[LDA] Hf3TaN (Pm-3m): E_form = -0.86 eV atom⁻¹
[r2SCAN] AuAl3P4 (P3m1): E_form = -0.44 eV atom⁻¹